{"formula": "Cd2ZnSe3", "sg": "I-4m2", "xc": "Stillinger-Weber (force field)", "frequency of the lowest Γ-point optical mode (negative values denote imaginary frequencies) [cm^-1]": 79.37}
{"formula": "rock-salt PbTe", "sg": "Fm-3m", "case": "+1.5% strain along the [111] axis, no transverse cell relaxation", "xc": "GFN1-xTB (tight binding)", "strain energy [meV atom⁻¹]": 2.499, "longitudinal stress in uniaxial tension (+) or compression (−) [GPa]": 1.738}